First-principles data

TiSi3O8 (P3m1), +4.5% biaxial strain in the (10-10) plane, other dimensions held
functional: rigid-ion Morse (force field)
strain energy: 58.09 meV per atom
average of the two in-plane principal stresses (tension taken as positive): 10.24 GPa